First-principles data

Crystal, Symmetry, Case, experiment, Theory, Remark, Result
Pb2CGe, "R3m, rhombohedral", -, -, DFT (LDA), -, DOS at the Fermi level 0.238 states/eV per atom; Fermi-surface average of v_F 8.297 10⁵ m/s
Cu5As, "R32, rhombohedral", -, -, DFT-PBE, -, DOS at the Fermi level 0.329 states/eV per atom
BaSrTa2O6, "P4/mmm, tetragonal", -, -, DFT (LDA), -, DOS at the Fermi level 0.226 states/eV per atom
TiAl3O6, R3, -, -, DFT-PBE, -, DOS at the Fermi level 0.514 states/eV per atom; degree of spin polarisation around E_F 100 %; largest atomic spin magnetic moment 0.854 Bohr magnetons
Ni2PdSn, "Fm-3m, cubic", -, -, DFT-PBE, -, DOS at the Fermi level 0.617 states/eV per atom; Fermi-surface average of v_F 5.592 10⁵ m/s; single-crystal elastic constant C11 152.3 GPa; single-crystal elastic constant C12 161.5 GPa; single-crystal elastic constant C44 85.60 GPa
YNb, "P-6m2, hexagonal", -, -, DFT-PBE, -, DOS at the Fermi level 1.172 states/eV per atom; Fermi-surface average of v_F 2.725 10⁵ m/s
Cs2HgBiF6, "Fm-3m, cubic", under an applied pressure of 1 GPa, -, DFT-PBEsol, -, DOS at the Fermi level 0.340 states/eV per atom
ZrHfCu2, Pmma, -, -, PBE+SOC, "doubtful: the k-mesh, or the interpolation on it, may be too coarse", DOS at the Fermi level 0.942 states/eV per atom
La2TiGaO6, "P4/mmm, tetragonal", -, -, DFT-PBEsol, -, DOS at the Fermi level 0.347 states/eV per atom; largest atomic spin magnetic moment 0.324 Bohr magnetons
MnS, "P63/mmc, hexagonal", -, "MnS (α, Fm-3m): ordered moment 5 μB (for Mn, low temperature, neutron diffraction)", DFT-PBEsol, not the ground state, DOS at the Fermi level 0.684 states/eV per atom; Fermi-surface average of v_F 3.413 10⁵ m/s; degree of spin polarisation around E_F 21.42 %; largest atomic spin magnetic moment 3.860 Bohr magnetons
C15 TiCo2, -, +3% axial strain in the [001] direction, -, DFT-PBE, -, DOS at the Fermi level 1.552 states/eV per atom; total energy per atom referenced to zero strain 7.799 meV/atom; tension-positive uniaxial stress 6.603 GPa
HfTa, "Cmmm, orthorhombic", -, -, LDA+SOC, -, DOS at the Fermi level 1.664 states/eV per atom; Fermi-surface average of v_F 4.163 10⁵ m/s
Pb2HfNbO6, P4mm, at 9 GPa, -, DFT-PBEsol, -, DOS at the Fermi level 0.417 states/eV per atom; enthalpy relative to the P4/mmm phase 8.07 meV/atom
Ti2CN, P4/mmm, -, -, PW91, -, DOS at the Fermi level 0.313 states/eV per atom; Fermi-surface average of v_F 6.066 10⁵ m/s
WVS2Te2, "P3m1, trigonal", (0001) in-plane biaxial strain of +1.5%, -, r2SCAN+rVV10, -, DOS at the Fermi level 0.221 states/eV per atom; degree of spin polarisation around E_F -1.12 %; largest atomic spin magnetic moment 0.931 Bohr magnetons
TiWSi4, F222, -, -, DFT (r2SCAN), -, DOS at the Fermi level 0.270 states/eV per atom
CoNi2Fe, "P4/mmm, tetragonal", -, -, DFT (r2SCAN), -, DOS at the Fermi level 0.621 states/eV per atom; Fermi-surface average of v_F 3.988 10⁵ m/s; degree of spin polarisation around E_F -58.51 %; largest atomic spin magnetic moment 3.071 Bohr magnetons
AsCu3, "Pm-3m, cubic", -, -, DFT-PBE, doubtful, DOS at the Fermi level 0.295 states/eV per atom; Fermi-surface average of v_F 9.161 10⁵ m/s
HfCoVSi2, "I-4m2, tetragonal", in the unit cell of HfCoNiSi2, -, DFT-PBEsol, -, DOS at the Fermi level 0.848 states/eV per atom; degree of spin polarisation around E_F -1.72 %; largest atomic spin magnetic moment 0.899 Bohr magnetons
AgInSe2, "P3m1, trigonal", -, -, DFT (LDA), -, DOS at the Fermi level 0.210 states/eV per atom
NbSnS2Se2, "P-6m2, hexagonal", under an applied pressure of 6 GPa, -, PBE+D3(BJ), doubtful, DOS at the Fermi level 0.439 states/eV per atom
Co2AsBr, P3m1, at 4 GPa, -, DFT (LDA), -, DOS at the Fermi level 0.606 states/eV per atom; Fermi-surface average of v_F 2.346 10⁵ m/s; degree of spin polarisation around E_F -22.03 %; largest atomic spin magnetic moment 1.448 Bohr magnetons
Mo2IrCu, Pmm2, -, -, DFT-PBEsol, -, DOS at the Fermi level 0.696 states/eV per atom; Fermi-surface average of v_F 3.972 10⁵ m/s
Ba2TiNbS6, "P-3m1, trigonal", -, -, revPBE, -, DOS at the Fermi level 0.108 states/eV per atom